First-principles data

formula & space group & case & measured & method & remark & result \\
\hline
Zn2TeSe & P-4m2 & (112) surface & - & r²SCAN & - & ionization potential 5.61 eV \\
monoclinic Ga2O3 & - & - & shear modulus = 88 GPa (β, Voigt average from measured single-crystal stiffnesses), Young's modulus = 228 GPa (β, single crystal) & r²SCAN & - & shear modulus μ 79.5 GPa; modulus of elasticity in tension 208 GPa \\
(310)-oriented HgAg2TeBr2 surface & Cmc2_1 & - & - & r2SCAN+rVV10 & perhaps lowered by a distortion & surface energy 0.25 J m-2 \\
YAs3Te6 & P2_1/m & - & - & a photovoltaic cell's simulation (drift-diffusion, with HSE06's gap and AMSET on r2SCAN's bands) & - & power conversion efficiency under 638 nm laser illumination 0.96 %; FF (laser, λ = 638 nm) 34 %; short-circuit responsivity under a 638 nm laser 514 mA/W; Voc under 638 nm laser irradiation 0.05 V \\
Li-Ag-Cd compound Li6AgCd2 & R-3m & (10-11)-oriented surface & - & r²SCAN & - & electron work function 3.04 eV \\
ThFeSi3 & I4mm & - & - & r²SCAN & - & formation energy per atom -0.52 eV/atom \\
ScMnGe2 (scandium manganese germanide) & Pbam & - & - & r²SCAN & - & maximum local moment m_max 3.23 μ_B; magnetic polarization J 0.00 T; absolute DOS spin polarization at EF 0.00 %; energy by which FM order is favored over the best competing order -32 meV per magnetic atom \\
(0001)-oriented Pb2Na2Ge2O7 surface & P-3 & - & - & r²SCAN & - & surface energy 0.35 J m-2 \\
BaSn3S4 (barium tin sulfide) & R-3m & (12-38)-oriented surface & - & r2SCAN+rVV10 & - & surface energy 0.31 J m-2 \\
TeSe & P3_121 & - & - & r2SCAN+rVV10 & - & bulk modulus B0 22 GPa \\
LiBaSb (lithium barium antimonide) & P6_3/mmc & - & - & r²SCAN & - & formation energy per atom -1.15 eV/atom \\
NaAlS2 (sodium aluminum sulfide) & I-42d & (102)-oriented surface & - & r2SCAN+rVV10 & - & surface energy 0.75 J m-2 \\
Eu5Nb4O15 & P-3m1 & - & - & r²SCAN & - & formation energy per atom -3.18 eV/atom \\
Sr3ZnSb2O9 & P-3m1 & (0001) surface & - & r²SCAN & perhaps lowered by a distortion & surface energy 1.18 J m-2 \\
Y2PbTe & R-3m & - & - & r2SCAN+rVV10 & - & total magnetic moment per atom 0.00 Bohr magnetons per atom \\
K3NS2O6·H2O & P-1 & - & - & r²SCAN & - & formation energy per atom -1.56 eV/atom \\
SrCoN (strontium cobalt nitride) & P4_2/mmc & (101)-oriented surface & - & r²SCAN & - & electron work function 2.84 eV \\
LiCaP (lithium calcium phosphide) & P-6m2 & - & - & HSE06 & - & calculated lowest direct bandgap 2.07 eV \\
Li2MgBr4 (lithium magnesium bromide) & Cmmm & - & - & r2SCAN+rVV10 & - & shear modulus μ 16 GPa; modulus of elasticity in tension 40 GPa \\
Ti3S4 (titanium sulfide) & C2/m & (20-1)-oriented surface & - & r²SCAN & - & electron work function 4.21 eV \\
Ti10CrSb5 (titanium chromium antimonide) & I422 & - & - & r²SCAN & - & shear modulus μ 65 GPa; modulus of elasticity in tension 165 GPa \\
Ba4KB3N6 & Im-3m & - & - & diffusion Monte Carlo on cohesion (with LDA's fixed nodes) & - & DMC cohesive energy 5.03 eV/atom \\
Y5Ni2As & I4/mcm & - & - & r²SCAN & - & total magnetic moment per atom 0.00 Bohr magnetons per atom \\
Ho-Au compound Ho2Au3 & I4/mmm & - & - & r²SCAN & - & formation energy per atom -0.95 eV/atom \\